DFT results

When GaAl<sub>2</sub>As<sub>3</sub> (space group #6) is calculated with hybrid DFT (HSE06), the theoretical maximum gap around the Fermi energy is 2.084 eV and the theoretical HOMO-LUMO gap is 2.084 eV.